Calculated properties

Formula; Space group; Case; Method; Remark; Result; measured
monoclinic KCuHgS₂; P2/c; -; r2SCAN+rVV10; -; "field gradient Vzz (Hg) 14.3 ×10²¹ V/m²; field gradient's asymmetry (Hg) 0.93; quadrupole coupling size (Hg) 134 MHz; highest NQR line (Hg) 76.1 MHz"; -
La2AgCuO2S2; P-4m2; -; r2SCAN; -; refractive indices for light polarised (across c) 2.569; -
rhombohedral Bi₃AsTe₆; R3m; holes; r2SCAN with spin–orbit coupling; The undoped crystal's own electrons and holes change the coefficient by 10 μV/K or more up to 10¹⁹ per cm³ at 300 K, up to 10²⁰ at 600 K and up to 10²⁰ at 900 K, and the second set's often at heavier doping and lower temperature too. Those values, of which some even have their sign reversed, hang on the gap, and on giving electrons and holes the same relaxation time. r2SCAN usually makes a gap too narrow. HSE06 gives these bands a gap of 0.07 eV; Seebeck coefficient at 300 K (doping 1e+21 per cm³) 27 μV/K; -
monoclinic CuCdGaS₃; Cm; -; r2SCAN; -; "rms displacement at 298 K (Ga, a) 0.097 Å; rms displacement at 298 K (Ga, b) 0.099 Å; rms displacement at 298 K (Ga, c) 0.100 Å; rms displacement at 298 K (S, a) 0.098 Å; rms displacement at 298 K (S, b) 0.101 Å; rms displacement at 298 K (S, c) 0.099 Å"; -
monoclinic CaFeO₂I; C2/m; -; r2SCAN; -; "Neel temperature 46 K; mean field temperature 557 K; Curie Weiss temperature -538 K"; -
Na; Im-3m; -; vdW-DF-cx; -; bulk modulus 7 GPa; bulk modulus = 6.3 GPa (293 K)
monoclinic IrV₃O₉; C2/c; -; r2SCAN+U; -; "field gradient Vzz (Ir) -5.04 ×10²¹ V/m²; field gradient's asymmetry (Ir) 0.43; quadrupole coupling size (Ir) 99.5 MHz; highest NQR line (Ir) 51.3 MHz"; -
tetragonal Ti₅CrMn₄; P4/mmm; -; r2SCAN; -; "field gradient Vzz (Cr) 2.11 ×10²¹ V/m²; field gradient's asymmetry (Cr) 0.00; quadrupole coupling size (Cr) 7.64 MHz; highest NQR line (Cr) 3.82 MHz"; -
hexagonal CaIn₂P₂; P6₃/mmc; -; HSE06 with spin–orbit coupling; -; "undoped Seebeck coefficient (a, 600 K) -479 μV/K; undoped Seebeck coefficient (a, 900 K) -358 μV/K; undoped Seebeck coefficient (c, 600 K) 485 μV/K; undoped Seebeck coefficient (c, 900 K) 371 μV/K"; -
monoclinic PtIn₅; P2₁/m; -; r2SCAN; -; "field gradient Vzz (Pt) -7.01 ×10²¹ V/m²; field gradient's asymmetry (Pt) 0.59"; -
monoclinic WFe₂Ni₂; C2/m; -; r2SCAN with spin–orbit coupling; -; "orbital moments (spins along [1 0 0.94], W) 0.032 μB; orbital moments (spins along [1 0 0.94], Fe) 0.059 μB; orbital moments (spins along [1 0 0.94], Ni) 0.028 μB; orbital moments (spins along [0.03 0 1], W) 0.017 μB; orbital moments (spins along [0.03 0 1], Fe) 0.065 μB; orbital moments (spins along [0.03 0 1], Ni) 0.027 μB"; -
Ta3Nb4Au; Pmmm; 197Au Mössbauer spectrum; r2SCAN; -; "quadrupole splitting (Au) 1.76 mm/s; field gradient Vzz (Au) 15.9 ×10²¹ V/m²; field gradient's asymmetry (Au) 0.49"; -
orthorhombic Ca₂Ir₂Pt; Immm; -; r2SCAN; -; "quadrupole coupling size (Ir) 381 MHz; highest NQR line (Ir) 191 MHz; field gradient Vzz (Pt) -25.7 ×10²¹ V/m²; field gradient's asymmetry (Pt) 0.34"; -
hexagonal Y₃Mg₃IrCuZn; P6̄; 193Ir Mössbauer spectrum; r2SCAN; -; "quadrupole splitting (Ir) 4.31 mm/s; field gradient Vzz (Ir) 27.9 ×10²¹ V/m²; field gradient's asymmetry (Ir) 0.00"; -
rhombohedral BiInTe₂; R3m; Mn(Bi) defect, in the growth limit that most favours this defect; r2SCAN+rVV10 with HSE06 band edges; "further charges may be stable; The perfect crystal gains by a distortion that a defect or a carrier set off in another calculation, so it is probably unstable at 0 K, and these numbers are for the undistorted form"; formation energy with Fermi level at valence band top (charge -1) -0.03 eV; -
orthorhombic Ba₂Sn; Pnma; electrons as charge carriers; HSE06 with spin–orbit coupling; -; highest power factor over relaxation time (with a coefficient of at least 100 microvolt per K, 900 K) 21 ×10¹⁰ W/(m K² s); -
orthorhombic Eu₃Rh₈B₆; Fmmm; -; r2SCAN+U; -; "spin wave stiffness 21 meV Å²; exchange stiffness 0.76 pJ/m"; -
Ba6Ir2Au; P-31m; -; r2SCAN; -; "quadrupole coupling size (Ir) 87.1 MHz; highest NQR line (Ir) 43.6 MHz; field gradient Vzz (Au) -5.57 ×10²¹ V/m²; field gradient's asymmetry (Au) 0.00; quadrupole coupling size (Au) 73.7 MHz; highest NQR line (Au) 36.9 MHz"; -
monoclinic Na₃Np₂TcN₆; C2/m; -; r2SCAN; -; energy above hull 72 meV/atom; -
CaFeRhAs2; I-4m2; -; r2SCAN with spin–orbit coupling; -; "orbital moments (spins along [1 −1 0], Fe) 0.069 μB; orbital moments (spins along c, Fe) 0.047 μB"; -
monazite-type BiPO4; P21/c; interstitial O, in the growth that favours it most; r2SCAN with HSE06 band edges; -; formation energy with Fermi level at valence band top (charge +2) 0.92 eV; -
triclinic SrZr(PO₄)₂; P1̄; Nb(Zr) defect; r2SCAN with HSE06 band edges; -; transition level below conduction band (0/-1) 1.26 eV; -
tetragonal Ba₂InGa₄Ge₃; P4̄m2; -; r2SCAN; -; universal anisotropy index 2.3; -
monoclinic Ba₂CoIr₃O₁₂; C2/m; -; r2SCAN+U; -; elastic constant (C46) 0.3 GPa; -
Ca4AuGa; C2/c; -; r2SCAN; -; "field gradient Vzz (Au) 18.2 ×10²¹ V/m²; field gradient's asymmetry (Au) 0.17; quadrupole coupling size (Au) 240 MHz; highest NQR line (Au) 121 MHz"; -
Ir2Al8Si; C2/m; -; r2SCAN; -; "field gradient Vzz (Ir) -7.52 ×10²¹ V/m²; field gradient's asymmetry (Ir) 0.59; quadrupole coupling size (Ir) 148 MHz; highest NQR line (Ir) 78.4 MHz"; -
tetragonal CaCrNiP₂; I4̄m2; -; r2SCAN with spin–orbit coupling; -; "orbital moments (spins along c, Ca) -0.002 μB; orbital moments (spins along a, Ca) -0.001 μB; orbital moments (spins along a, Cr) -0.001 μB"; -
trigonal BaCa₂S₃; P3̄m1; holes; r2SCAN with spin–orbit coupling; -; "highest power factor over relaxation time (300 K) 9.6 ×10¹⁰ W/(m K² s); highest power factor over relaxation time (600 K) 27 ×10¹⁰ W/(m K² s); highest power factor over relaxation time (900 K) 45 ×10¹⁰ W/(m K² s)"; -
Sr2InNbO6; P21/c; -; r2SCAN with HSE06 band edges; -; "p type limit above valence band 1.86 eV; n type limit below conduction band 1.09 eV"; -
monoclinic CuHgInTe₃; Cm; -; GW (G₀W₀@HSE06); -; computed least direct gap 0.68 eV; -
luzonite-type InGa₃As₄; -; As(Ga) defect; HSE06; -; "transition level above valence band (+2/+1) 0.44 eV; transition level below conduction band (+2/+1) 0.55 eV; transition level above valence band (+1/0) 0.79 eV; transition level below conduction band (+1/0) 0.21 eV"; -
P-4m2 AlInAs2(001) [zincblende (100)] on Pnma SrHfO3(010); -; -; r2SCAN+rVV10; -; "work of separation 1.76 J/m²; shortest distance across 1.76 Å; interface dipole 0.99 eV"; -